Calculated properties

| Compound | Case | Theory | Result |
|---|---|---|---|
| an isolated pair of neutral Se atoms | lowest electronic state found | scalar-relativistic r²SCAN | highest occupied molecular orbital energy at a separation of 2 Å -5.59 eV |
| neutral F atom interacting with a neutral K atom in vacuum | lowest-energy electronic state found | scalar-relativistic r²SCAN | highest occupied molecular orbital energy at a separation of 0.4 Å -2.96 eV; highest occupied molecular orbital energy at a separation of 0.45 Å -3.56 eV; highest occupied molecular orbital energy at a separation of 0.5 Å -3.35 eV; highest occupied molecular orbital energy at a separation of 0.6 Å -3.27 eV; highest occupied molecular orbital energy at a separation of 0.7 Å -3.04 eV; highest occupied molecular orbital energy at a separation of 0.8 Å -2.96 eV |
| neutral Sn atom interacting with a neutral Pb atom in vacuum | lowest-energy electronic state found | scalar-relativistic r²SCAN | highest occupied molecular orbital energy at a separation of 0.4 Å -4.21 eV; highest occupied molecular orbital energy at a separation of 0.45 Å -3.58 eV; highest occupied molecular orbital energy at a separation of 0.5 Å -3.42 eV; highest occupied molecular orbital energy at a separation of 0.6 Å -3.89 eV; highest occupied molecular orbital energy at a separation of 0.7 Å -2.59 eV; highest occupied molecular orbital energy at a separation of 0.8 Å -1.55 eV |
| neutral Mg atom interacting with a neutral Ca atom in vacuum | lowest-energy electronic state found | scalar-relativistic r²SCAN | highest occupied molecular orbital energy at a separation of 0.4 Å -4.86 eV; highest occupied molecular orbital energy at a separation of 0.45 Å -4.49 eV; highest occupied molecular orbital energy at a separation of 0.5 Å -3.55 eV; highest occupied molecular orbital energy at a separation of 0.6 Å -4.51 eV; highest occupied molecular orbital energy at a separation of 0.7 Å -4.26 eV; highest occupied molecular orbital energy at a separation of 0.8 Å -3.78 eV |